DFT results

r2SCAN+rVV10 run on OH-terminated amorphous HfO2 (6.7 OH/nm²), reaction O-H* + O-Hf(NMe2)3* → (O)2Hf(NMe2)2* + HNMe2 (later ligand exchange; following O-H* + Hf(NMe2)4 → O-Hf(NMe2)3* + HNMe2; the grafted Hf is bonded to one O and one OH of the surface), 1.19 nm² cell (remark: one patch of a glass that a learned potential made) finished: ΔZPE‡ = -0.04 eV, zero-point energy correction to the reaction energy to the separated products = 0.01 eV
r2SCAN+rVV10 run on EtCOOH adsorbed on amorphous SiO2 with 2.1 OSiMe3 and 2.1 OH per nm², coverage 0.69 per nm², intact (remark: distant slab atoms move, so it may depend on the cell's size; one small patch, and a learned potential made the glass; the surface is metastable, as it has a lower form; at best metastable, as a reacted form is lower in r2SCAN+rVV10) finished: substrate deformation energy E_def,sub = 0.22 eV, adsorbate distortion energy = 0.09 eV, interaction energy of the strained adsorbate and surface in the distortion/interaction analysis = -1.11 eV, nonlocal dispersion contribution to the adsorption energy = -0.35 eV
r2SCAN+rVV10 run on Si(111) with one H on each top Si atom, etch step (*Si)Si(OH)3 + H2O(g) → *SiH + Si(OH)4(g) (H2O breaking the last Si-Si back bond), 1.15 nm² cell (remark: the reference surface relaxed to a lower form) finished: zero-point energy correction to the activation barrier, relative to the adsorbed state = -0.02 eV, difference in zero-point vibrational energy between the transition state and the separated reactants = 0.09 eV, ZPE correction to the adsorption energy before reaction = 0.11 eV, zero-point energy correction to the reaction energy, from separated reactants to separated products = 0.00 eV
DD-PBE0 on HSE06 geometries run on InGaZnO4 in #10, vacancy–H defect pair (V_{Ga}–H_{i}), Ga and Zn ordered in rows, charge -1, spin 1/2, about C1 symmetry, nucleus: Zn with 4 O at 1.96 to 2.00 Å, 2.0 Å from the atom with the most spin (remark: this charge is never the stable one) finished: quadrupole coupling constant of ⁶⁷Zn = 10.7 MHz, Voronoi spin population of the atom = 0.003 electrons
optB88-vdW//rev-vdW-DF2 run on reaction NH3* → NH2* + H* on Ru(0001) precovered with 0.6 cymene per nm², 1.59 nm² cell, cymene: p-cymene (remark: the same calculation in rev-vdW-DF2 missed its lab check on clean surfaces' barriers) finished: energy barrier for the surface reaction from the adsorbed initial state = 1.30 eV, reverse activation energy relative to the separately adsorbed products = 1.46 eV
ωB97M-V//r2SCAN+rVV10 with a CCSD(T) cluster correction run on β-Si3N4(0001) with 6.0 surface NH2 and 6.0 surface NH species per square nanometre, reaction N-H* + B2H6 → N-B2H5* + H2 (first ligand exchange), 1.50 nm² cell (remark: not checked against measurements) finished: adsorption energy before reaction (negative if bound) = -0.35 eV
BEEF-vdW on rescaled rev-vdW-DF2 geometries run on F in place of one Si atom in the top plane of the Mo/Si-terminated tetragonal MoSi2(110) surface, F relaxes off the site (remark: the same calculation in rev-vdW-DF2 missed its lab check on pure metals) finished: F-for-Si substitutional energy with μ(F) = E(HF, gas) − ½E(H2, gas) and μ(Si) = E(solid Si) per atom = -0.01 eV, segregation energy E_seg with respect to the same type of site at a depth of 4.5 Å (negative if this site is favoured) = -3.50 eV
LAK on r2SCAN geometries run on a-In–Ga–Zn–O with cation ratio In:Ga:Zn = 1:2:1, H atom (neighbours Ga at 1.58 Å (which has 3 O); nearest O at 2.49 and 2.67 Å) at an O vacancy holding one H (charge -1; as H on metal; the missing O was bonded to 1 In and 2 Ga; nearest metals Ga at 1.9 Å, In at 2.5 Å, Ga at 2.7 Å, In at 3.0 Å and In at 3.6 Å) (remark: such values missed their lab check, which had only other elements; a learned potential made the glass; metals trap two of the electrons, and in HSE06 such forms are almost never as stable as charge +1; includes a lasting rearrangement of the glass) finished: NQCC C_Q for ²H = 0.071 MHz, asymmetry parameter of the nuclear quadrupole interaction = 0.04